DFT results

According to r2SCAN and PBEsol+U, O9YZr4 (space group #1) has an ε_inf of 9.39, an ionic permittivity of 16.6, a refractive index (RI) of 3.06, a linear birefringence of 1.978, a normal-incidence reflectivity from ε_∞ of 0.258 and an electronic polarisability of 30.2 Å³ per formula unit.
At the HSE06 hybrid DFT level, AgBF4 (space group #62) shows an ε_inf of 2.17, a refractive index (RI) of 1.47, a linear birefringence of 0.003, a normal-incidence reflectivity from ε_∞ of 0.037 and an electronic polarisability of 4.73 Å³ per formula unit.